- amorphous Si$_{3}$N$_{4}$ with 4.3 NH$_{2}$ and 4.3 NH per 100 Å² of surface, reaction N-H* + Hf(MeCp)2Me(OMe) → N-Hf(MeCp)2(OMe)* + CH4 (Hf(MeCp)2Me(OMe) = methoxo(methyl)bis(methylcyclopentadienyl)hafnium) at a full inhibitor layer of acetic acid (bound by AcOH + NH2* → C2H3O2* + NH3; 4.3 per nm²), 1.16 nm² cell: ωB97M-V//r2SCAN+rVV10 (remark: not checked against measurements; a spectator ligand has slipped on or left its metal; its edge-sharing tetrahedra may be unusually reactive; one patch of a glass that a learned potential made; the slab has a lower form) transition-state level, with the zero of energy at the separated reactants 1.79 eV, ΔE‡ (from the adsorbed state) 2.77 eV, ΔE$_{TS}$, inhibited minus uninhibited surface, each at its best site 1.82 eV, ΔE, separated reactants → adsorbed products 0.39 eV, energy of the separated products relative to the separated reactants -0.40 eV
- HCl-adsorbed a-HfO$_{2}$ (5.0 HCl/nm², initially bare surface), 1.20 nm² cell: r2SCAN+rVV10 (remark: a rebuilt layer, which a real surface needn't reach; one patch of a glass that a learned potential made) mean net atomic charge (Bader) of added H with 1 O neighbors 0.62 e, ⟨d(H–O)⟩ for added H bonded to 1 O 0.975 angstrom
- a-In–Ga–Zn–O with cation ratio In:Ga:Zn = 1:2:1, In atom (bonded to 5 O; 3.78 Å from the defect) at an O vacancy holding one H (charge -1; as H on metal; the missing O was bonded to 1 In and 2 Ga; nearest metals In at 1.6 Å, Ga at 1.7 Å, Ga at 2.0 Å, Zn at 3.4 Å and In at 3.8 Å): HSE06 on r2SCAN geometries (remark: such values missed their lab check, which had only other elements; a learned potential made the glass; metals trap two of the electrons, and in HSE06 such forms are almost never as stable as charge +1) ¹¹⁵In C_Q -262 MHz
- clean Ru(0001), reaction Hf(NMe2)4 → Hf(NMe2)3* + NMe2* (Hf(NMe2)4 = tetrakis(dimethylamido)hafnium) at a full inhibitor layer of 2,2,6,6-tetramethyl-3,5-heptanedione (enol) (bound by Hthd → C11H19O2* + ½ H2; 1.9 per nm²), 1.57 nm² cell: r2SCAN+rVV10 (remark: not checked against measurements; from a constrained structure, not a true saddle) transition-state level, with the zero of energy at the separated reactants 4.19 eV, ΔE‡ (from the adsorbed state) 4.87 eV, ΔE$_{TS}$, inhibited minus uninhibited surface, each at its best site 7.38 eV
- an O vacancy near the interface of amorphous Al2O3 on amorphous SiO2, 5.9 Å into the amorphous SiO2 from interface 1, at a site bonded to 2 Si: TASK (remark: one site in one model; shallow levels aren't counted) stable defect charge at E$_{F}$ − E$_{V}$ = 0, with E$_{V}$ that of a-Al$_{2}$O$_{3}$ 2 e, q at E$_{F}$ = E$_{CBM}$ of amorphous Al$_{2}$O$_{3}$ -2 e
- a-In–Ga–Zn–O with cation ratio In:Ga:Zn = 2:1:1, O atom (bonded to 3 In and 1 Zn; to 3 In without the defect; 3.01 Å from the defect) at an O vacancy holding one H (charge -1; as H on metal; the missing O was bonded to 1 In and 2 Ga; nearest metals Ga at 1.9 Å, In at 2.0 Å, Ga at 2.7 Å, Zn at 3.1 Å and Zn at 3.3 Å): r2SCAN meta-GGA (remark: such values missed their lab check; a learned potential made the glass; it may ionize in a larger cell; metals trap two of the electrons, and in HSE06 such forms are almost never as stable as charge +1) ¹⁷O QCC (C_Q) 2.46 MHz, asymmetry parameter η of the electric field gradient tensor 0.36
- gas-phase reaction Zn(NMe2)(OiPr) → Zn(OiPr) + NMe2: ωB97M(2)//PBE0-D3(BJ) (remark: not checked against measurements) BDE_298 289.4 kJ mol⁻¹
- SiO$_{2}$ on (001) silicon (model 4), O atom (bonded to 3 Si at 1.74 to 1.83 Å; 1.8 Å from the defect's centre; 6.1 Å into the amorphous SiO2 from the interface) at a Si dangling bond (backed by three O) (charge +1; 4.3 Å into the amorphous SiO2 from the interface) in a stack: HSE06 hybrid DFT (remark: one small model of the interface) ground-state intrinsic atomic orbital charge q$_{IAO}$ of O -0.86 e